ZrTi2O (Cmmm) | HSE | theoretical energy band gap: 0.00 eV
Rb2ZrClI3Br2 (No. 8), under uniaxial strain of +1% in the [001] direction | PET-OMat-S (machine-learned potential) | atomic volume: 42.3 Å3/atom
bismuth oxide (No. 160) | HSEsol | theoretical min. direct gap: 3.689 eV; vs measured: Bi2O3 (β, tetragonal, P-421c): band gap = 2.58 eV
RhPd2In3 (No. 123) | PET-MAD-S 1.6 (machine-learned potential) | bulk modulus B: 121 GPa
VAu (P4/nmm), at 4 GPa | r²SCAN | lowest optical phonon frequency at Γ (imaginary shown as negative): 108.9 cm-1
pirquitasite (silver zinc tin sulfide) (No. 82), 4 GPa | PET-OMAD-S (machine-learned potential) (remark: without LO-TO splitting) | top zone-centre optical mode: 359 cm-1
Cu2CdGeSSe3 (Cm), at 2 GPa | PBEsol+U | theoretical energy band gap: 0.47 eV
TlScS2 (No. 194) | GGA-PBEsol | lowest optical phonon frequency at Γ (imaginary shown as negative): 35.48 cm-1 | orientation-averaged phonon thermal conductivity at 300 K: 2.503 W/mK | in-plane (⊥ c) lattice thermal conductivity at 300 K: 2.985 W/mK | κ_ph ∥ c at 300 K: 1.538 W/mK | isotopically pure lattice thermal conductivity κ_pure at 300 K, averaged over x, y and z: 2.510 W/mK